Within PBE0-D3(BJ)/SMD//B3LYP-D4 with 12 explicit outer waters, the aqueous half-reaction [Sn(C6H4O2)(OH)2(H2O)2] + 2 e⁻ ⇌ [Sn(C6H4O2)(OH)2]²⁻ + 2 H2O (ligand, in any protonation state: catecholate) (remark: the method's mean absolute error on like measurements is 0.19 V) is found to have an E° vs SHE of -0.40 V.

the 1e⁻/1H⁺ reduction of [Ir(OH)3(H2O)3]⁺(aq) to [Ir(OH)2(H2O)4]⁺(aq) was studied in PBE0-D3(BJ)/SMD//B3LYP-D4 with no outer waters (remark: the same calculation in ωB97M-V/SMD missed its lab check; the method's mean absolute error on like measurements is 0.38 V), where its E° vs SHE equals 0.81 V.

Within LC-ωPBE-D3(BJ)/SMD//B3LYP-D4 with no outer waters and a literature proton hydration energy, the aqueous half-reaction [IrCl2(H2O)4]²⁺ + e⁻ ⇌ [IrCl2(H2O)4]⁺ (remark: the same calculation in ωB97M-V/SMD missed its lab check; the method's mean absolute error on like measurements is 0.44 V) is found to have an E° vs SHE of 2.23 V.

Within ωB97M-V/C-PCM//B3LYP-D4 with no outer waters and a literature proton hydration energy, the electrode reaction [NiCl2(H2O)4]⁺ + e⁻ = [NiCl2(H2O)4] in aqueous solution (remark: the same calculation in ωB97M-V/SMD missed its lab check; spin-contaminated) is found to have an E° vs SHE of 2.57 V.

the aqueous half-reaction [Ce(SO4)2(H2O)5] + H2O + e⁻ ⇌ [Ce(SO4)2(H2O)6]⁻ (ligand, in any protonation state: sulfate) was studied in ωB97M-V/SMD//B3LYP-D4 with no outer waters and a literature proton hydration energy (remark: this method missed its lab check; the method's mean absolute error on like measurements is 0.49 V), where its E° vs SHE equals 1.84 V.

Within LC-ωPBE-D3(BJ)/SMD//B3LYP-D4 with no outer waters and a literature proton hydration energy, the aqueous half-reaction [Cu(C3H4N2)(H2O)5]²⁺ + e⁻ ⇌ [Cu(C3H4N2)(H2O)3]⁺ + 2 H2O (ligand, in any protonation state: pyrazole) (remark: the same calculation in ωB97M-V/SMD missed its lab check; the method's mean absolute error on like measurements is 0.44 V) is found to have an E° vs SHE of 0.82 V.

Within ωB97M-V/SMD//B3LYP-D4 with 12 explicit outer waters, the aqueous half-reaction [Cr(OH)2(H2O)4]⁺ + H⁺ + e⁻ ⇌ [Cr(OH)(H2O)4]⁺ + H2O (remark: the method's mean absolute error on like measurements is 0.19 V) is found to have an E° vs SHE of -0.35 V.

Within r²SCAN-D4/SMD//B3LYP-D4 with no outer waters and a literature proton hydration energy, the aqueous half-reaction [MoOF3(OH)(H2O)]⁻ + e⁻ ⇌ [MoF3(OH)3]²⁻ (remark: the same calculation in ωB97M-V/SMD missed its lab check; the method's mean absolute error on like measurements is 0.26 V; a species may have a lower form) is found to have an E° vs SHE of -1.38 V.

Within LC-ωPBE-D3(BJ)/SMD//B3LYP-D4 with no outer waters and a literature proton hydration energy, the aqueous half-reaction [RuF(OH)3(H2O)2] + e⁻ ⇌ [RuF(OH)3(H2O)2]⁻ (remark: the same calculation in ωB97M-V/SMD missed its lab check; the method's mean absolute error on like measurements is 0.44 V) is found to have an E° vs SHE of -0.10 V.

the aqueous half-reaction [MoO2(H2O)4]²⁺ + H⁺ + e⁻ ⇌ [MoO(OH)(H2O)4]²⁺ was studied in LC-ωPBE-D3(BJ)/SMD//B3LYP-D4 with no outer waters (remark: the same calculation in ωB97M-V/SMD missed its lab check; the method's mean absolute error on like measurements is 0.44 V), where its E° vs SHE equals 0.78 V.

Within PBE0-D3(BJ)/SMD//B3LYP-D4 with 12 explicit outer waters, the aqueous half-reaction [MoO2F2(H2O)2] + e⁻ ⇌ [MoOF2(OH)2]⁻ + H2O (remark: the method's mean absolute error on like measurements is 0.19 V) is found to have an E° vs SHE of 0.18 V.

Within PBE0-D3(BJ)/SMD//B3LYP-D4 with no outer waters and a literature proton hydration energy, the aqueous half-reaction [Ru(HO2)(H2O)5]³⁺ + e⁻ ⇌ [Ru(HO2)(H2O)5]²⁺ (ligand, in any protonation state: peroxide) (remark: the same calculation in ωB97M-V/SMD missed its lab check; the method's mean absolute error on like measurements is 0.38 V; a structure keeps a stray imaginary mode; a ligand is largely a radical, so the oxidation state is only formal) is found to have an E° vs SHE of 1.84 V.

the aqueous half-reaction [Cu(NH3)3(H2O)2]²⁺ + e⁻ ⇌ [Cu(NH3)3(H2O)]⁺ + H2O was studied in ωB97M-V/SMD//B3LYP-D4 with 12 explicit outer waters (remark: the method's mean absolute error on like measurements is 0.19 V), where its E° vs SHE equals 0.02 V.

the aqueous half-reaction [Cu(SO4)(H2O)5] + e⁻ ⇌ [Cu(SO4)(H2O)3]⁻ + 2 H2O (ligand, in any protonation state: sulfate) was studied in LC-ωPBE-D3(BJ)/SMD//B3LYP-D4 with no outer waters and a literature proton hydration energy (remark: the same calculation in ωB97M-V/SMD missed its lab check; the method's mean absolute error on like measurements is 0.44 V), where its E° vs SHE equals 0.50 V.

Within PBE0-D3(BJ)/SMD//B3LYP-D4 with 12 explicit outer waters, the aqueous half-reaction [SnF2(H2O)4]²⁺ + 2 e⁻ ⇌ [SnF2(H2O)] + 3 H2O (remark: the method's mean absolute error on like measurements is 0.19 V) is found to have an E° vs SHE of 0.27 V.

Within ωB97M-V/SMD//B3LYP-D4 with 12 explicit outer waters, the aqueous half-reaction [Ru(OH)(H2O)5]²⁺ + e⁻ ⇌ [Ru(OH)(H2O)5]⁺ (remark: the method's mean absolute error on like measurements is 0.19 V) is found to have an E° vs SHE of -0.21 V.